Simulation summary

With r²SCAN, we obtain for Sm<sub>4</sub>Re<sub>3</sub>Al<sub>5</sub> (#4) (remark: 4f moments left out) a net spin moment of 0.00 Bohr magnetons per atom.
With r2SCAN+rVV10, we obtain for Na<sub>7</sub>Mg<sub>8</sub>CdOF<sub>23</sub> (#6) a net spin moment of 0.00 Bohr magnetons per atom.
With r2SCAN+rVV10, we obtain for GaSe (#15) a net spin moment of 0.00 Bohr magnetons per atom.
With r²SCAN, we obtain for NaLa<sub>10</sub>Ni<sub>2</sub>Ru<sub>8</sub>Si<sub>8</sub>O (#38) (remark: the magnetic order is undecided) a net spin moment of 0.02 Bohr magnetons per atom.
Calculations on ScCrO<sub>4</sub>Cl (#12) with r²SCAN yield a net spin moment of 0.00 Bohr magnetons per atom.
Calculations on PbI<sub>2</sub> (#72) with HSE06+D3 yield a net spin moment of 0.00 Bohr magnetons per atom.
Calculations on Ti<sub>3</sub>Ga<sub>2</sub>N<sub>2</sub> (#139) with r²SCAN yield a net spin moment of 0.00 Bohr magnetons per atom.
Calculations on Zr<sub>2</sub>Pt<sub>7</sub>Au (#12) with r²SCAN yield a net spin moment of 0.00 Bohr magnetons per atom.
Calculations on Ag3VO4 (I-42m) with r²SCAN yield a net spin moment of 0.00 Bohr magnetons per atom.
Calculations on ErNb<sub>4</sub>Se<sub>8</sub> (#187) with r2SCAN+rVV10 (remark: 4f moments left out) yield a net spin moment of 0.00 Bohr magnetons per atom.
With HSE06, we obtain for KDyS<sub>2</sub> (#166) (remark: 4f moments left out) a net spin moment of 0.00 Bohr magnetons per atom.
Calculations on Y<sub>8</sub>AlSi<sub>2</sub>O<sub>16</sub>(AsO<sub>4</sub>) (#1) with r²SCAN yield a net spin moment of 0.00 Bohr magnetons per atom.